{"formula": "cubic Al3GaP4", "sg": "P-43m, cubic", "case": "aluminum self-interstitial (Al(i))", "xc": "hybrid DFT (HSE06)", "trap level E_t − E_v (3+/1+) [eV]": 0.90, "trap depth E_c − E_t (3+/1+) [eV]": 1.41}
{"formula": "Li4SnOsO6", "sg": "C2", "xc": "r²SCAN shifted to the HSE06 gap", "long-wavelength limit of the optical refractive index n_∞": 2.24, "electronic dielectric constant": 5.07, "refractive index at a wavelength of 589 nm": 2.11, "long-wavelength refractive-index anisotropy": 0.528, "birefringence Δn at 589 nm": 0.937, "direct absorption onset at α = 1 μm⁻¹ [eV]": 1.84}
{"formula": "orthorhombic IrCoFeV", "sg": "Pmmm, orthorhombic", "xc": "DFT (r2SCAN)", "Ir-site V_zz [×10²¹ V/m²]": -11.0, "quadrupole asymmetry parameter for iridium": 0.04}
{"formula": "Pnma PbBr2(001) on F-43m InP(111)B", "xc": "r²SCAN+rVV10 with HSE06 band edges", "remark": "this method missed its lab check", "conduction band offset (film relative to the substrate) [eV]": -0.37}
{"formula": "triclinic Ni2AgTeO6", "sg": "P1, triclinic", "xc": "r²SCAN+U", "rms displacement of Te along the a axis at 298 K [Å]": 0.056, "square root of the b-axis mean-square displacement of Te at 298 K [Å]": 0.057, "r.m.s. amplitude of thermal vibration of Te along the c-axis at T = 298 K [Å]": 0.058, "rms displacement of O along the a axis at 298 K [Å]": 0.077, "square root of the b-axis mean-square displacement of O at 298 K [Å]": 0.077, "r.m.s. amplitude of thermal vibration of O along the c-axis at T = 298 K [Å]": 0.080}
{"formula": "trigonal PtBiSrO6", "sg": "P312, trigonal", "xc": "hybrid DFT (HSE06)", "highest Pt on-site moment magnitude within atom-centered spheres [μB]": 0.39, "highest O on-site moment magnitude within atom-centered spheres [μB]": 0.23}
{"formula": "rhombohedral CrS2O8", "sg": "R3, rhombohedral", "xc": "hybrid DFT (HSE06)", "computed VBM–CBM gap [eV]": 0.2}
{"formula": "Li3CuO3", "sg": "P42/mnm", "case": "holes", "xc": "HSE06 + spin-orbit coupling", "remark": "The holes are so heavy that they may hop rather than move in bands, which the calculation assumes", "peak relaxation-time-normalized power factor at 300 K [×10¹⁰ W/(m K² s)]": 24, "peak relaxation-time-normalized power factor at 600 K [×10¹⁰ W/(m K² s)]": 31, "peak relaxation-time-normalized power factor at 900 K [×10¹⁰ W/(m K² s)]": 33}
{"formula": "hexagonal ZnCo3Nb2", "sg": "P63/mmc, hexagonal", "xc": "r²SCAN + spin-orbit coupling", "m_orb(Nb) for M ∥ a [μB]": 0.000}
{"formula": "orthorhombic AuMgBa2", "sg": "Amm2, orthorhombic", "xc": "DFT (r2SCAN)", "Au-site V_zz [×10²¹ V/m²]": 12.1, "quadrupole asymmetry parameter for gold": 0.82}
{"formula": "rhombohedral Fe3CrHf2", "sg": "R-3m, rhombohedral", "xc": "r²SCAN + spin-orbit coupling", "m_orb(Fe) for M ∥ c [μB]": 0.045, "m_orb(Hf) for M ∥ a [μB]": -0.012}
{"formula": "monoclinic RuMn3Nb2", "sg": "C2, monoclinic", "xc": "DFT (r2SCAN)", "nearest-neighbour Mn–Mn distance [Å]": 2.43, "NN Mn–Ru separation [Å]": 2.51, "NN Nb–Ru separation [Å]": 2.83}
{"formula": "CaIr4Si2", "sg": "P42/mnm", "xc": "DFT (r2SCAN)", "Ir-site V_zz [×10²¹ V/m²]": -15.9, "quadrupole asymmetry parameter for iridium": 0.13}
{"formula": "rhombohedral MnSrLi2Br6", "sg": "R3, rhombohedral", "xc": "r²SCAN + spin-orbit coupling", "magnetocrystalline anisotropy K [MJ/m³]": 0.0002, "magnetocrystalline energy [meV per magnetic atom]": 0.0004}
{"formula": "tetragonal AuCrTi2", "sg": "P4/mmm, tetragonal", "xc": "r²SCAN + spin-orbit coupling", "m_orb(Ti) for M ∥ c [μB]": 0.007, "Ti orbital moment for magnetization along [110] [μB]": 0.000, "Cr orbital moment for magnetization along [110] [μB]": -0.003, "Au orbital moment for magnetization along [110] [μB]": -0.002}
{"formula": "CaMn(PO4)2", "sg": "P-3", "xc": "r²SCAN + spin-orbit coupling", "magnetocrystalline anisotropy K [MJ/m³]": 0.0024, "magnetocrystalline energy [meV per magnetic atom]": 0.0020}
{"formula": "hexagonal Ir2LiK3O9", "sg": "P63/mmc, hexagonal", "xc": "DFT (r2SCAN)", "remark": "With all its spins parallel, the crystal lies 34 meV per spin above this order in r2SCAN, which is far more than in the model. So its spins don't follow the model, and none of these values can be relied on", "Weiss constant θ [K]": -29}
{"formula": "Pb2Bi2Se5", "sg": "P-3m1", "case": "electrons", "xc": "r²SCAN + spin-orbit coupling", "remark": "The undoped crystal's own electrons and holes change the coefficient by 10 μV/K or more up to 10¹⁹ per cm³ at 600 K and up to 10¹⁹ at 900 K, and the second set's often at heavier doping and lower temperature too. Those values, of which some even have their sign reversed, hang on the gap, and on giving electrons and holes the same relaxation time. r2SCAN usually makes a gap too narrow. HSE06 gives these bands a gap of 0.30 eV", "S (900 K, doping 1e+18 cm⁻³) [μV/K]": 50, "S (900 K, doping 1e+19 cm⁻³) [μV/K]": -26}
{"formula": "tetragonal YbHCl", "sg": "P4/nmm, tetragonal", "xc": "GW (G0W0 from r²SCAN)", "computed VBM–CBM gap [eV]": 1.6}
{"formula": "tantalum nitride on F-terminated diamond (001)", "xc": "DFT (r2SCAN)", "interface energy E_int [J m-2]": -3.33}
{"formula": "tetragonal PtPdCoV", "sg": "I-4m2, tetragonal", "xc": "r²SCAN + spin-orbit coupling", "m_orb(Pd) for M ∥ a [μB]": 0.008, "m_orb(Pt) for M ∥ a [μB]": 0.040}
{"formula": "orthorhombic IrLaC2", "sg": "Amm2, orthorhombic", "case": "193Ir Mössbauer spectrum", "xc": "DFT (r2SCAN)", "Ir quadrupole splitting [mm/s]": 10.37, "Ir-site V_zz [×10²¹ V/m²]": 67.2, "quadrupole asymmetry parameter for iridium": 0.09}
{"formula": "P42/nmc zirconia (101)/6H silicon carbide (0001)B stack", "xc": "r²SCAN+rVV10", "work of separation W_sep [J m-2]": 1.46, "shortest interatomic distance across the interface [Å]": 1.63}
{"formula": "NaLiB2N2H10", "sg": "P-1", "case": "C on N's site, site 2i at 0.49 0.22 0.12, in equilibrium with the phases into which the crystal would decompose", "xc": "r²SCAN with HSE06 band edges", "E_f(q = +1, E_F = E_VBM) [eV]": -0.75}